We ran PBE+D3(BJ) on beta-silicon nitride (started as P63) (remark: doubtful: it includes the strain energy of another functional's geometry) and found that its E − E(P31c) is -4.01 meV atom⁻¹.